With r2SCAN meta-GGA, we obtain for benitoite-type KMgP3O9 an average K Bader charge of 0.90 e, an average Mg Bader charge of 1.80 e, an average P Bader charge of 3.88 e and an average O Bader charge of -1.59 e.
With r2SCAN meta-GGA, we obtain for SrAgZn (C2/m, no. 12) an average Sr Bader charge of 1.33 e, an average Ag Bader charge of -0.88 e and an average Zn Bader charge of -0.45 e.
Calculations on YPt2ZnAl (I-4m2, no. 119) with r2SCAN meta-GGA yield an average Y Bader charge of 1.87 e, an average Pt Bader charge of -2.05 e, an average Zn Bader charge of 0.30 e and an average Al Bader charge of 1.93 e.
Calculations on TaNi9Sn2 (P4/mmm) with r2SCAN meta-GGA yield an average Ta Bader charge of 1.36 e, an average Ni Bader charge of -0.27 e and an average Sn Bader charge of 0.54 e.
Calculations on γ-GeSe with r²SCAN+rVV10 yield an average Ge Bader charge of 0.57 e and an average Se Bader charge of -0.57 e.
With r2SCAN meta-GGA, we obtain for V6WCo (Pm-3, no. 200) an average V Bader charge of 0.54 e, an average W Bader charge of -1.75 e and an average Co Bader charge of -1.49 e.
With r2SCAN meta-GGA, we obtain for Sc2Cu4Be3 (Fmmm, no. 69) an average Sc Bader charge of 1.53 e, an average Cu Bader charge of -1.22 e and an average Be Bader charge of 0.60 e.
With r2SCAN meta-GGA, we obtain for MoNi2Ir (I-4m2, no. 119) an average Mo Bader charge of 0.97 e, an average Ni Bader charge of -0.07 e and an average Ir Bader charge of -0.84 e.
With r2SCAN meta-GGA, we obtain for VCuAl2 (P4/mmm, no. 123) an average V Bader charge of 0.26 e, an average Cu Bader charge of -1.33 e and an average Al Bader charge of 0.53 e.
With r2SCAN meta-GGA, we obtain for Co8N (Fm-3m, no. 225) an average Co Bader charge of 0.16 e and an average N Bader charge of -1.31 e.
Calculations on Y2MnIr4Si3 (P-4m2, no. 115) with r2SCAN meta-GGA yield an average Y Bader charge of 1.83 e, an average Mn Bader charge of 0.71 e, an average Ir Bader charge of -1.86 e and an average Si Bader charge of 1.02 e.
Calculations on BaPb2S3 (Immm) with r²SCAN+rVV10 yield an average Ba Bader charge of 1.45 e, an average Pb Bader charge of 1.04 e and an average S Bader charge of -1.18 e.
With r²SCAN+rVV10, we obtain for CsPbAcSe3 (P2_1/m, no. 11) an average Cs Bader charge of 0.81 e, an average Pb Bader charge of 0.68 e, an average Ac Bader charge of 1.99 e and an average Se Bader charge of -1.16 e.
With r²SCAN+rVV10, we obtain for KUOS2 (P2_1/m, no. 11) an average K Bader charge of 0.86 e, an average U Bader charge of 2.38 e, an average O Bader charge of -1.06 e and an average S Bader charge of -1.09 e.
Calculations on Ti6Mn5In (Immm, no. 71) with r2SCAN meta-GGA yield an average Ti Bader charge of 0.99 e, an average Mn Bader charge of -0.97 e and an average In Bader charge of -1.11 e.
Calculations on KLiCeBr5 (C2/c, no. 15) with r²SCAN+U yield an average K Bader charge of 0.88 e, an average Li Bader charge of 0.90 e, an average Ce Bader charge of 2.01 e and an average Br Bader charge of -0.76 e.
Calculations on La6TcCl10 (P1, no. 1) with r²SCAN+rVV10 yield an average La Bader charge of 1.65 e, an average Tc Bader charge of -2.08 e and an average Cl Bader charge of -0.78 e.
With r2SCAN meta-GGA, we obtain for Hf5CuSb3 (P6_3/mcm, no. 193) an average Hf Bader charge of 1.18 e, an average Cu Bader charge of -1.27 e and an average Sb Bader charge of -1.55 e.
Calculations on Cs2Na2ThSe4 (C2/m) with r²SCAN+rVV10 yield an average Cs Bader charge of 0.78 e, an average Na Bader charge of 0.81 e, an average Th Bader charge of 2.24 e and an average Se Bader charge of -1.36 e.
Calculations on Ni6(P3O10)(P2O7)2 (P2_1/m, no. 11) with r²SCAN+U yield an average Ni Bader charge of 1.48 e, an average P Bader charge of 3.89 e and an average O Bader charge of -1.50 e.
Calculations on C15H14N4O4 (P-1, no. 2) with r²SCAN+rVV10 yield an average C Bader charge of 0.11 e, an average H Bader charge of 0.10 e, an average O Bader charge of -0.50 e and an average N Bader charge of -0.26 e.
With r2SCAN meta-GGA, we obtain for Ca2Zn5Al (Cmcm, no. 63) an average Ca Bader charge of 1.36 e, an average Zn Bader charge of -0.54 e and an average Al Bader charge of -0.03 e.
With r2SCAN meta-GGA, we obtain for Cs2Mo3O9(SeO3) (P6_3, no. 173) an average Cs Bader charge of 0.92 e, an average Mo Bader charge of 2.83 e, an average Se Bader charge of 2.10 e and an average O Bader charge of -1.04 e.
Calculations on NiP3O9 (P-1) with r²SCAN+U yield an average Ni Bader charge of 1.53 e, an average P Bader charge of 3.87 e and an average O Bader charge of -1.46 e.